Calculated properties

ordered Ti2CS0.5Se0.5 [P-6m2, No. 187], (11-20) face, 4.8 Å film by r2SCAN+D3(BJ)-ATM → electron work function 3.95 eV
La2RuIr3 [P63/mmc], (10-10) surface, 4.7 Å film by HSE06 → calculated VBM–CBM gap 0.00 eV
tantalum diarsenide [I4/mmm, No. 139], (101) face, 9.5 Å film by optB88-vdW (remark: doubtful: it includes the strain energy of another functional's geometry) → surface energy per unit area 0.64 J m⁻²
CaZn2Si2 [I4/mmm, No. 139], (100) face, 6.3 Å film by HSE06 (remark: doubtful: it includes the strain energy of another functional's geometry) → surface energy per unit area 0.95 J m⁻²
Zr4CN [I4_1md, No. 109], (110) face, 5.4 Å film by r2SCAN → ⟨d_NN⟩ 2.218 Å, distance between the top and bottom atomic planes of the slab 4.203 Å, minimum interatomic distance 2.135 Å
Nb4ZnSi [P4/mcc] by r2SCAN → near-Fermi-level density of states (DOS, window half-width ≈ 0.4 eV) 0.666 states/eV per atom
SrScPd2Al [I-4m2], Pb substituting for Al, 1 in 5 by r2SCAN+SOC (remark: doubtful: it includes the strain energy of another functional's geometry) → substitutional energy 0.35 eV
Co6Ga5Ge [Cmmm, No. 65] by HSE03 → magnetic moment per atom 0.40 Bohr magnetons per atom
KIrS2 [R3m, No. 160] by HSE06 → calculated E_g (direct) 2.418 eV
TiNbSi4 [C2/m], (100) surface, 6.8 Å film by PBEsol → surface energy per unit area 1.76 J m⁻²
ZrSnPtSe5S [Cm, No. 8] by r2SCAN+rVV10 → average distance between S and its 3 nearest neighbours 2.467 Å, average distance between Se and its 3 nearest neighbours 2.663 Å
Ti6FeIn2 [P-62m, No. 189], neutral Fe-on-In antisite (FeIn), 27-atom cell by TM → near-Fermi-level density of states (DOS, window half-width ≈ 0.4 eV) 1.238 states/eV per atom
ordered Ag2Al0.5Ga0.5BS4 [C2, No. 5] by rSCAN (remark: doubtful: it includes the strain energy of another functional's geometry) → alloy formation enthalpy from the I-4 parent compounds Ag2GaBS4 and Ag2AlBS4 -0.003 meV per atom
Sc2MnC2 [C2/m, No. 12], (010) face, 9.3 Å film by r2SCAN → surface energy per unit area 1.51 J m⁻²
K2TlVSe4 [I-42m, No. 121] by PET-OMat-S (machine-learned potential) (remark: without LO-TO splitting) → highest Γ-point phonon frequency 364 1/cm
Ag3Sn [P63/mmc] by MACE-MPA-0 (machine-learned potential) → elastic modulus C44 17.90 GPa, VRH Poisson's ratio 0.367, v_L (polycrystal) 3.012 km s⁻¹, transverse wave speed c_T in a polycrystalline solid 1.380 km s⁻¹, Debye temperature (elastic) 172.0 K